According to rMS-RPBEl, Ta2LaSi2 (I4/mmm, no. 139) has a density of states within about 0.2 eV of the Fermi level of 0.355 states/eV per atom.
At the vdW-DF3-opt1 level, Sc2BiS (R-3m) shows a density of states within about 0.2 eV of the Fermi level of 0.575 states/eV per atom and a mean Fermi velocity of 4.102 10⁵ m/s.